{"compound": "monoclinic Bi3SbTe6", "space_group": "Cm", "system": "2D sheet, 1L nanosheet", "method": "PBE+D3(BJ)", "ionisation energy [eV]": 5.20}
{"compound": "monoclinic ordered GeS0.5Te0.5(010) slab", "space_group": "Cm", "system": "film thickness 4.0 Å", "method": "GGA-PBEsol", "ionisation energy [eV]": 4.95}
{"compound": "CsRbF2", "space_group": "R-3m", "system": "(11-20) surface, 8.4 Å film", "method": "HSE06@PBE", "ionisation energy [eV]": 6.94}
{"compound": "monoclinic ThTe2I2", "space_group": "C2/m", "system": "2D sheet, 1L nanosheet", "method": "rVV10", "ionisation energy [eV]": 5.62}